| crystal | space group | method | result |
|---|---|---|---|
| C15H14FNO2 | P-1 | r2SCAN+rVV10 | mean Bader charge (C) 0.17 e; mean Bader charge (H) 0.14 e; mean Bader charge (O) -1.24 e; mean Bader charge (N) -1.34 e; mean Bader charge (F) -0.69 e |
| Cs4Au3 | I-43d, No. 220 | r2SCAN | mean Bader charge (Cs) 0.71 e; mean Bader charge (Au) -0.95 e |
| Mg2VNi3Bi3 | Cc, No. 9 | r2SCAN | mean Bader charge (Mg) 1.59 e; mean Bader charge (V) 1.04 e; mean Bader charge (Ni) -0.84 e; mean Bader charge (Bi) -0.56 e |
| MgPd9Sb2 | P4/mmm, No. 123 | r2SCAN | mean Bader charge (Mg) 1.61 e; mean Bader charge (Pd) -0.33 e; mean Bader charge (Sb) 0.70 e |